Calculated properties

According to DD-PBE0 on r²SCAN geometries, an extra Ni atom in hydrogenated amorphous silicon carbonitride (SiCN:H) with 21% H (mean over cells' lowest sites) (remark: not checked against measurements; the glass is a bond-switching model; the guest binds to a flaw of the glass in some cells; charge or spin leaves the guest in some cells) has a (3+/2+) triple donor level above the valence band of 0.52 eV.
According to HSE06 on r²SCAN geometries, the recoil ejection of HfCl from the surface of OH-covered amorphous HfO2 (6.7 nm⁻²) whose OH was then replaced by Cl at 1.7 nm⁻² (collective kick of the HfCl unit (shared ligands in) along the surface normal, outward, 6 Hf–O and 1 Cl–Hf bonds to the surface, Hf at −3.57 Å relative to the highest atom, 1.19 nm² cell, 0 K) (remark: not checked against measurements; a learned potential made the glass) has a single-point removal energy of neutral HfCl with no geometry optimization of 22.05 eV.
According to r2SCAN meta-GGA, an In atom (bonded to 6 O at 2.07 to 2.35 Å) in amorphous 5:1:6 indium-gallium-zinc oxide (sample 5, generated by quenching, no defect introduced) (remark: such values missed their lab check, which had only other elements; a learned potential made the glass) has a ¹¹⁵In NMR quadrupolar coupling parameter C_Q of -209 MHz and a η (EFG) of 0.62.
At the HSE06 on r²SCAN geometries level, an O atom (bonded to 2 Ga and 1 Zn; 3.38 Å from the defect) at interstitial H (charge -1; as a hydroxyl; nearest metals Ga at 2.3 Å, Zn at 2.5 Å, Zn at 3.0 Å, In at 3.2 Å and Zn at 3.4 Å) in amorphous 1:3:2 indium-gallium-zinc oxide (remark: such values missed their lab check; a learned potential made the glass; metals trap two of the electrons, and in HSE06 such forms are almost never as stable as charge +1; the sign means little, as η is near 1) shows a ¹⁷O QCC (C_Q) of 4.86 MHz.
At the RPBE//rev-vdW-DF2 level, the reaction Ru(C6H6)(tmm)* → Ru(CH2C(CH)CH2)(C6H6)* + H* on Ru(0001) precovered with 3.1 tmm per nm² (1.59 nm² cell, tmm: trimethylenemethane) (remark: the reactant is unbound in this method, so this means little) shows a barrier height from the adsorbed reactant to the transition state of 3.23 eV.
At the RPBE + transition-state theory with a kT/h prefactor level, an oxygen vacancy close to the interface between SiO2 and the polar faces of 4H-SiC (model 3) (0.7 Å into the amorphous SiO2 from interface 1, the Si face, (0001), of 4H-SiC against SiO2, total charge 0, reaction: among the atoms of Si-Si + H2, a step that breaks H-H and forms Si-H and Si-H) (remark: one path at one site in one model; a more direct path may be much lower; not checked against measurements) shows a log10(kf/s⁻¹) with zero-point energy correction at 125 °C of -5.8, a log10(kf/s⁻¹) with zero-point energy correction at 400 °C of 2.1, a base-10 logarithm of the reverse rate constant (s⁻¹) including zero-point energy at 125 °C of -22.3 and a base-10 logarithm of the reverse rate constant (s⁻¹) including zero-point energy at 400 °C of -7.7.
At the r²SCAN+rVV10 on rescaled PBEsol geometries level, the step along [011] on the (100) surface of Pt (space group #225) (non-reconstructed (11 -1 1) vicinal slab, 1 ML step height, 15.2 Å terrace width) (remark: this method missed its lab check; not converged with the slab's thickness or the k-mesh) shows a step formation energy E_step per unit cell along the step of 37 meV and a step formation energy β per unit length of 13.1 meV/Å.
According to PBEsol on r²SCAN geometries, one impact of a neutral 25 eV Ar atom on amorphous Al2O3 with no surface termination (normal incidence, impact line 0.79 Å from an O atom 0.6 Å below the top and 0.88 Å from an Al atom 1.2 Å below the top, slab at 0 K) (remark: not checked against measurements; one trajectory, not a mean; a learned potential made the glass) has a residual energy change ΔE (relaxed slab and departed species at rest minus unperturbed slab and free projectile) of 1.33 eV.